Computed values

Compound & Case & Theory & Remark & Result \\
\hline
the gas-phase reaction WH5 → WH4 + H & - & ωB97M(2)//PBE0-D3(BJ) & not checked against measurements & enthalpy of bond dissociation at 298 K 235.0 kJ/mol \\
gas-phase reaction HfEt → Hf + Et & - & PBE0-D3(BJ) & not checked against measurements; spin-orbit coupling is treated only roughly & enthalpy of bond dissociation at 298 K 223.7 kJ/mol; ΔS$_{rxn}$ at 298 K and 1 bar 119 J/(mol K) \\
the gas-phase reaction NiCl2(NH3) → NiCl2 + NH3 & - & ωB97M-V//PBE0-D3(BJ) & this method missed its lab check & enthalpy of bond dissociation at 298 K 116.6 kJ/mol; ΔG (298 K, 1 bar) 81 kJ/mol; ΔG (500 K, 1 bar) 56 kJ/mol; ΔG (700 K, 1 bar) 31 kJ/mol \\
gas-phase reaction TaBr → Ta + Br & - & ωB97M(2)//PBE0-D3(BJ) & spin-orbit coupling is treated only roughly; a ground state's spin is unsure & enthalpy of bond dissociation at 298 K 337.9 kJ/mol \\
gas-phase reaction Hf(OH)(OMe)3 → Hf(OH)(OMe)2 + OMe & - & CCSD(T)//PBE0-D3(BJ) & not checked against measurements & enthalpy of bond dissociation at 298 K 495.8 kJ/mol \\
the gas-phase reaction MnCl(CO)5 → MnCl(CO)4 + CO & - & PBE0-D3(BJ) & this method missed its lab check & enthalpy of bond dissociation at 298 K 118.9 kJ/mol; ΔS$_{rxn}$ at 298 K and 1 bar 166 J/(mol K) \\
gas-phase reaction Ti(OMe)4(OMe2) → Ti(OMe)4 + Me2O & - & CCSD(T)//PBE0-D3(BJ) & not checked against measurements & enthalpy of bond dissociation at 298 K 46.1 kJ/mol \\
the gas-phase reaction Si(iPr)(OMe)3 → Si(OMe)3 + iPr & - & PBE0-D3(BJ) & - & enthalpy of bond dissociation at 298 K 353.4 kJ/mol; ΔS$_{rxn}$ at 298 K and 1 bar 199 J/(mol K) \\
the gas-phase reaction WOCl4(C2H4) → WOCl4 + C2H4 & - & ωB97M(2)//PBE0-D3(BJ) & this method missed its lab check; a ligand is only loosely held & enthalpy of bond dissociation at 298 K 27.5 kJ/mol \\
gas-phase reaction W(CO)5(PH3) → W(CO)5 + PH3 & - & CCSD(T)//PBE0-D3(BJ) & - & enthalpy of bond dissociation at 298 K 163.1 kJ/mol \\
gas-phase reaction SiCl3(NEt2) → SiCl3 + NEt2 & - & CCSD(T)//PBE0-D3(BJ) & not checked against measurements & enthalpy of bond dissociation at 298 K 411.7 kJ/mol \\
gas-phase reaction Hf(CF3)(NMe2)3 → Hf(NMe2)3 + CF3 & - & ωB97M(2)//PBE0-D3(BJ) & not checked against measurements & enthalpy of bond dissociation at 298 K 365.8 kJ/mol \\
the gas-phase reaction WCl5(py) → WCl5 + pyridine & py: pyridine & PBE0-D3(BJ) & this method missed its lab check; spin-orbit coupling is treated only roughly & enthalpy of bond dissociation at 298 K 121.0 kJ/mol; ΔS$_{rxn}$ at 298 K and 1 bar 172 J/(mol K) \\
gas-phase reaction InH2(CF3) → InH(CF3) + H & - & ωB97M(2)//PBE0-D3(BJ) & not checked against measurements & enthalpy of bond dissociation at 298 K 298.8 kJ/mol \\
gas-phase reaction TaCl4(NH2) → TaCl4 + NH2 & - & r2SCAN-D4//PBE0-D3(BJ) & not checked against measurements & enthalpy of bond dissociation at 298 K 347.5 kJ/mol \\
gas-phase reaction AlBr3(CO) → AlBr3 + CO & - & PBE0-D3(BJ) & this method missed its lab check & enthalpy of bond dissociation at 298 K 53.2 kJ/mol; ΔS$_{rxn}$ at 298 K and 1 bar 137 J/(mol K) \\
gas-phase reaction Al(vinyl)3 → Al(vinyl)2 + vinyl & - & r2SCAN-D4//PBE0-D3(BJ) & not checked against measurements & enthalpy of bond dissociation at 298 K 357.0 kJ/mol \\
gas-phase reaction SnMe3(nPr) → SnMe3 + nPr & - & ωB97M(2)//PBE0-D3(BJ) & - & enthalpy of bond dissociation at 298 K 283.7 kJ/mol \\
gas-phase reaction B(NCO)3 → B(NCO)2 + NCO & - & ωB97M-V//PBE0-D3(BJ) & not checked against measurements & enthalpy of bond dissociation at 298 K 553.6 kJ/mol; ΔG (298 K, 1 bar) 502 kJ/mol; ΔG (500 K, 1 bar) 464 kJ/mol; ΔG (700 K, 1 bar) 427 kJ/mol \\
gas-phase reaction PtBr → Pt + Br & - & r2SCAN-D4//PBE0-D3(BJ) & not checked against measurements; spin-orbit coupling is treated only roughly; a ground state's spin is unsure; the program warned about an electronic state & enthalpy of bond dissociation at 298 K 281.6 kJ/mol \\
gas-phase reaction BiMe2(NiPr2) → BiMe2 + NiPr2 & - & PBE0-D3(BJ) & not checked against measurements & enthalpy of bond dissociation at 298 K 164.4 kJ/mol; ΔS$_{rxn}$ at 298 K and 1 bar 193 J/(mol K) \\
the gas-phase reaction Hf(NMe2)3(OCH2CF3) → Hf(NMe2)3 + OCH2CF3 & - & PBE0-D3(BJ) & not checked against measurements & enthalpy of bond dissociation at 298 K 499.6 kJ/mol; ΔS$_{rxn}$ at 298 K and 1 bar 187 J/(mol K) \\
the gas-phase reaction Li(triaz) → Li + triaz & triaz: 1,3-diisopropyltriazenido & ωB97M-V//PBE0-D3(BJ) & not checked against measurements; unsure, as CCSD(T) disagrees & enthalpy of bond dissociation at 298 K 373.7 kJ/mol; ΔG (298 K, 1 bar) 334 kJ/mol; ΔG (500 K, 1 bar) 307 kJ/mol; ΔG (700 K, 1 bar) 280 kJ/mol \\
gas-phase reaction MgCp(NCO) → MgCp + NCO & - & r2SCAN-D4//PBE0-D3(BJ) & not checked against measurements & enthalpy of bond dissociation at 298 K 456.0 kJ/mol \\